Simulation summary

Crystal & System & Theory & Remark & Result \\
\hline
180° domain wall of (010) orientation in Hf$_{0.5}$Zr$_{0.5}$O$_{2}$ in its polar orthorhombic Pca2_1 structure & with the tetragonal pattern reversed and the polar layers shifted by half a cell, cations ordered in planes that alternate along c, at -2% biaxial strain across the polar axis & DFT-PBEsol & not checked against measurements & wall energy 244.6 mJ/m²; barrier for the whole wall to move one step, with oxygen staying in its cation tetrahedron 409.4 mJ/m²; ΔP across the wall (O staying in its cation tetrahedron) 121.3 μC/cm2 \\
the 180° domain wall on (100) in polar orthorhombic (Pca21) HfO2 & with the tetragonal pattern reversed and the polar layers in register, at -3% biaxial strain across the polar axis & DFT (r2SCAN) & not checked against measurements & wall energy 140.8 mJ/m²; barrier for the whole wall to move one step with oxygen crossing the cation plane 51.9 mJ/m²; ΔP across the wall, with O crossing the cation plane 133.9 μC/cm2 \\
180° domain wall of (100) orientation in ZrO$_{2}$ in its polar orthorhombic Pca2_1 structure & with the tetragonal pattern reversed and the polar layers in register, strained across the polar axis by -1.5% along a and 0% along b & DFT-PBEsol & not checked against measurements & wall energy 203.5 mJ/m²; barrier for the whole wall to move one step with oxygen crossing the cation plane 31.6 mJ/m²; ΔP across the wall, with O crossing the cation plane 132.0 μC/cm2 \\